{"formula": "MnVO4", "sg": "Cmcm", "case": "temperature: 300", "xc": "Boltzmann equation in r2SCAN+U", "mean relative phonon linewidth at 300 K (BTE, r2SCAN+U) [%]": 2.70, "coherence fraction κC/κL at 300 K (r2SCAN+U, BTE) [%]": 6.34}